DFT results

We ran OFR2 on WP<sub>2</sub> (space group Cmc2<sub>1</sub>) and found that its electronic density of states near the Fermi level (within about 0.4 eV) is 0.184 states/eV per atom.
We ran DFT-r2SCAN on a (10-10) film of Al<sub>2</sub>In<sub>3</sub>Ti<sub>3</sub> (thickness ≈ 13 Å, indices referred to the ordered cell, Ga substituted for the outermost Al) and found that its work function φ is 3.92 eV.
When Ag at the Zn position in ZnBa<sub>2</sub> (space group I4/mmm) (site fraction 1/9) is calculated with DFT-r2SCAN, the electronic density of states near the Fermi level (within about 0.4 eV) is 0.931 states/eV per atom.
We ran DFT-PBEsol on Al<sub>12</sub>Cr (001) (space group Im-3) (11.2-Å-thick slab) and found that its electronic density of states near the Fermi level (within about 0.2 eV) is 0.487 states/eV per atom.
We ran MACE-MPA-0 (machine-learned potential) on a neutral vacant Al site (site 3 of 4) in Al<sub>2</sub>In<sub>2</sub>N<sub>3</sub>As (space group Pm) (supercell size: 32 atoms, reference: pure elements) and found that its defect formation enthalpy ΔH<sub>f</sub> is 6.21 eV.
When a sheet of InSiTe<sub>3</sub> (space group P-31m) (3 ML) is calculated with r2SCAN+D3(BJ), the directional harmonic mean hole mass ⟨1/m<sub>h</sub>*⟩⁻¹ is 0.316 m0.
When Ru6Al4SiGe (space group C2/m) is calculated with PET-MAD-S 1.6 (machine-learned potential), the G<sub>Hill</sub> is 115.8 GPa, the Young's modulus (Voigt–Reuss–Hill average) is 293.2 GPa, the frequency of the highest optical mode at Γ in the computed cell is 360.0 1/cm, the Ru<sub>3</sub>Al<sub>2</sub>Si–Ru<sub>3</sub>Al<sub>2</sub>Ge mixing energy (Cmmm endmembers as reference) is 2.066 meV/atom, the polycrystalline Poisson's ratio ν (Hill average) is 0.266 and the aggregate compressional wave velocity V<sub>P</sub> is 6.492 km/s.
We ran DFT-HSE06 on Ge at the As position (site 3 of 4) in Al<sub>4</sub>InPAs<sub>4</sub> (space group R3m) (site fraction 1/16) and found that its computed gap between the highest occupied and lowest unoccupied levels is 0.000 eV.
We ran DFT-HSE06 on Ir at the vanadium position in V<sub>2</sub>CaO<sub>6</sub> (space group C2/m) (site fraction 1/6) and found that its computed gap between the highest occupied and lowest unoccupied levels is 2.091 eV.
When a neutral vacant Ta site in TaTi<sub>4</sub>N<sub>4</sub> (space group I4/m) (36 atoms/cell) is calculated with HSE12s, the electronic density of states near the Fermi level (within about 0.4 eV) is 0.293 states/eV per atom.
We ran DFT-PBEsol on Rh<sub>3</sub>Mn<sub>2</sub>Ge (11-20) (space group P-3m1) (4.2-Å-thick slab) and found that its work function φ is 4.74 eV.
We ran r2SCAN+SOC on TaTiB<sub>3</sub> (001) (space group Cmcm) (6.1-Å-thick slab) and found that its electronic density of states near the Fermi level (within about 0.2 eV) is 0.387 states/eV per atom.